Calculated properties

| crystal | case | theory | remark | result |
|---|---|---|---|---|
| amorphous HfO2 surface with 6.7 OH per nm², after dissociative adsorption Mo(cht)(CO)3 → Mo(cht)(CO)2* + CO | reaction Mo(cht)(CO)2* + H2 → MoH(cht)(CO)2* + H* (with that H on an atom that held the fragment, with further changes of bonds), 1.19 nm² supercell, gas pressure 10 Pa | transition-state theory on ωB97M-V//r2SCAN+rVV10 | not checked against measurements; one patch of a glass that a learned potential made; other bonds change too; the precursor's own reaction is doubtful; the product can fall back, so it assumes a further step that takes 1 s; the reference surface relaxed to a lower form; the saddle may be that of another motion; the surface rearranged as it relaxed; with estimated vibrations | lg(r_net / s⁻¹) per site, competing pathways excluded, T = 150 °C -19.0; lg(r_net / s⁻¹) per site, competing pathways excluded, T = 250 °C -17.4; lg(r_net / s⁻¹) per site, competing pathways excluded, T = 350 °C -16.3; lg(r_net / s⁻¹) per site, competing pathways excluded, T = 450 °C -15.6 |
| Ru(0001), with a quarter layer of O in hcp hollows (2×2) | reaction Ru(EtCp)2 → C14H17Ru* + H* (by C-H scission, with the H going to the surface's O; Ru(EtCp)2 = bis(ethylcyclopentadienyl)ruthenium) at a full inhibitor layer of aniline (bound by aniline → C6H6N* + ½ H2; 4.0 per nm²), 1.76 nm² cell, gas at 10 Pa | transition-state theory on optB88-vdW//r2SCAN+rVV10 | not checked against measurements; the inhibitors move aside, over an unknown barrier; the product can fall back, so it assumes a further step that takes 1 s; with estimated vibrations | lg(r_net / s⁻¹) per site, competing pathways excluded, T = 150 °C -27.4; lg(r_net / s⁻¹) per site, competing pathways excluded, T = 250 °C -24.9; lg(r_net / s⁻¹) per site, competing pathways excluded, T = 350 °C -23.1 |
| bare Mo(110) | reaction Si(OH)(OtBu)3 → Si(OH)(OtBu)2* + OtBu* (Si(OH)(OtBu)3 = tris(tert-butoxy)(hydroxy)silane) at a full inhibitor layer of aniline (bound by aniline → C6H6N* + ½ H2; 2.6 per nm²), 1.54 nm² cell, gas at 10 Pa | transition-state theory on r2SCAN+rVV10 | not checked against measurements; from a constrained structure, not a true saddle; the final products' energy is unknown; with estimated vibrations | lg(r_net / s⁻¹) per site, competing pathways excluded, T = 150 °C -52.8; lg(r_net / s⁻¹) per site, competing pathways excluded, T = 250 °C -43.5; lg(r_net / s⁻¹) per site, competing pathways excluded, T = 350 °C -37.1 |
| Cl/Si(100)-(2×1) at one Cl per dimer atom | reaction MoOCl4 → MoOCl4 (which only trades Cl with the surface, and is left with no bond to it), 1.18 nm² supercell, gas pressure 10 Pa | transition-state theory on rev-vdW-DF2//r2SCAN+rVV10 | this method missed its lab check on sticking probabilities; a product has no bond to the surface, and might desorb; the product can fall back, so it assumes a further step that takes 1 s; the saddle covers only part of the step | lg(r_net / s⁻¹) per site, competing pathways excluded, T = 150 °C -10.4; lg(r_net / s⁻¹) per site, competing pathways excluded, T = 250 °C -10.8; lg(r_net / s⁻¹) per site, competing pathways excluded, T = 350 °C -11.1; lg(r_net / s⁻¹) per site, competing pathways excluded, T = 450 °C -11.2 |
| bare W(110) | reaction HfCp(OMe)3 → C8H13HfO3* + H* (by C-H scission; HfCp(OMe)3 = (cyclopentadienyl)trimethoxohafnium) at a full inhibitor layer of butanethiol (bound by BuSH → C4H9S* + ½ H2; 6.1 per nm²), 1.48 nm² cell, gas at 10 Pa | transition-state theory on r2SCAN+rVV10 | not checked against measurements; from a constrained structure, not a true saddle; the final products' energy is unknown; the inhibitors move aside, over an unknown barrier; with estimated vibrations | lg(r_net / s⁻¹) per site, competing pathways excluded, T = 150 °C -67.5; lg(r_net / s⁻¹) per site, competing pathways excluded, T = 250 °C -56.0; lg(r_net / s⁻¹) per site, competing pathways excluded, T = 350 °C -48.2 |
| pristine Ir(111) | reaction Ru(EtCp)2 → C14H17Ru* + H* (by C-H scission; Ru(EtCp)2 = bis(ethylcyclopentadienyl)ruthenium), 1.02 nm² supercell, gas pressure 10 Pa | transition-state theory on r2SCAN+rVV10 | this method missed its lab check on sticking probabilities; a higher saddle may lie on the way; assumes that the H is carried off; crowded by its periodic images; the adsorbed molecule has a nearly broken bond; with estimated vibrations | lg(r_net / s⁻¹) per site, competing pathways excluded, T = 150 °C 4.1; lg(r_net / s⁻¹) per site, competing pathways excluded, T = 250 °C 4.1; lg(r_net / s⁻¹) per site, competing pathways excluded, T = 350 °C 4.1; lg(r_net / s⁻¹) per site, competing pathways excluded, T = 450 °C 4.1 |
| bare Cu(111) | reaction Hf(NMe2)4 → C8H23HfN4* + H* (by C-H scission; Hf(NMe2)4 = tetrakis(dimethylamido)hafnium) at a full inhibitor layer of butanoic acid (bound by nPrCOOH → C4H7O2* + ½ H2; 6.1 per nm²), less one molecule per cell,, 1.48 nm² cell, gas at 10 Pa | transition-state theory on rev-vdW-DF2//r2SCAN+rVV10 | not checked against measurements; a product has no bond to the surface, and might desorb; an unconfirmed saddle; assumes that the H is carried off; the inhibitors move aside, over an unknown barrier; with estimated vibrations | lg(r_net / s⁻¹) per site, competing pathways excluded, T = 150 °C -30.4; lg(r_net / s⁻¹) per site, competing pathways excluded, T = 250 °C -25.6; lg(r_net / s⁻¹) per site, competing pathways excluded, T = 350 °C -22.3 |
| clean TiN (100) facet | reaction C2H5S2* → C2H4S + S* + H* at a full inhibitor layer of 1,2-ethanedithiol (bound by ethanedithiol → C2H5S2* + ½ H2; 3.4 per nm²), A = 1.78 nm² per cell | transition-state theory on optB88-vdW//r2SCAN+rVV10 | r2SCAN+rVV10 missed its lab check on layers' densities and losses; faster ways of decomposing weren't searched; with estimated vibrations | lg(r_net / s⁻¹) per site, competing pathways excluded, T = 150 °C -12.8; lg(r_net / s⁻¹) per site, competing pathways excluded, T = 250 °C -7.3; lg(r_net / s⁻¹) per site, competing pathways excluded, T = 350 °C -3.6; lg(r_net / s⁻¹) per site, competing pathways excluded, T = 450 °C -1.0 |
| bare (010) surface plane of NiSi (Pnma indexing, shortest cell edge along b) | reaction Hf(NMe2)4 → C8H23HfN4* + H* (by C-H scission; Hf(NMe2)4 = tetrakis(dimethylamido)hafnium) at a full inhibitor layer of aniline (bound by aniline → C6H6N* + H*; 2.7 per nm²), 1.13 nm² supercell, gas pressure 10 Pa | transition-state theory on optB88-vdW//r2SCAN+rVV10 | not checked against measurements; assumes that the H is carried off; the slab has a lower form; with estimated vibrations | lg(r_net / s⁻¹) per site, competing pathways excluded, T = 150 °C -11.3; lg(r_net / s⁻¹) per site, competing pathways excluded, T = 250 °C -10.6; lg(r_net / s⁻¹) per site, competing pathways excluded, T = 350 °C -10.2 |
| hydroxylated rutile SnO2(110) with terminal and bridging OH at 4.7 and 4.7 per nm² respectively | reaction O-H* + Ru(EtCp)2 → O-Ru(EtCp)* + EtCpH (Ru(EtCp)2 = bis(ethylcyclopentadienyl)ruthenium) at a full inhibitor layer of (dimethylamino)trimethylsilane (bound by SiMe3(NMe2) + H* → SiC3H9* + C2H7N; 2.3 per nm²), 1.29 nm² supercell, gas pressure 10 Pa | transition-state theory on rev-vdW-DF2//r2SCAN+rVV10 | not checked against measurements; from a constrained structure, not a true saddle; its electronic state is in doubt; sensitive to the slab's thickness; the final products' energy is unknown; with estimated vibrations | lg(r_net / s⁻¹) per site, competing pathways excluded, T = 150 °C -63.1; lg(r_net / s⁻¹) per site, competing pathways excluded, T = 250 °C -51.1; lg(r_net / s⁻¹) per site, competing pathways excluded, T = 350 °C -42.9 |
| amorphous SiO2 surface with an OH density of 4.1 nm⁻² | reaction [C6H6O3P]* + Ru(tmm)(CO)3 → [C6H6O3P]Ru(tmm)(CO)2* + CO (Ru(tmm)(CO)3 = tricarbonyl(trimethylenemethane)ruthenium) at a full inhibitor layer of phenylphosphonic acid (bound by PhPO3H2 + OH* → PC6H6O3* + H2O; 3.4 per nm²), less one molecule per cell,, 1.45 nm² supercell, gas pressure 10 Pa | transition-state theory on r2SCAN+rVV10 | not checked against measurements; an unconfirmed saddle; one patch of a glass that a learned potential made; the slab has a lower form; with estimated vibrations | lg(r_net / s⁻¹) per site, competing pathways excluded, T = 150 °C -12.1; lg(r_net / s⁻¹) per site, competing pathways excluded, T = 250 °C -9.9; lg(r_net / s⁻¹) per site, competing pathways excluded, T = 350 °C -8.3 |
| amorphous MoO3 with 4.1 OH/nm² (model of the native oxide on Mo) | reaction O-H* + Ru(EtCp)(dmpd) → O-Ru(EtCp)* + Hdmpd (Ru(EtCp)(dmpd) = (2,4-dimethylpentadienyl)(ethylcyclopentadienyl)ruthenium), 1.46 nm² supercell, gas pressure 10 Pa | transition-state theory on rev-vdW-DF2//r2SCAN+rVV10 | this method missed its lab check on sticking probabilities; an electron probably moves on adsorption; an upper limit; from a constrained structure, not a true saddle; its electronic state is in doubt; one patch of a glass that a learned potential made; the adsorbed molecule is an ion; with estimated vibrations | lg(r_net / s⁻¹) per site, competing pathways excluded, T = 150 °C -0.8; lg(r_net / s⁻¹) per site, competing pathways excluded, T = 250 °C 0.2; lg(r_net / s⁻¹) per site, competing pathways excluded, T = 350 °C 0.2; lg(r_net / s⁻¹) per site, competing pathways excluded, T = 450 °C 0.1 |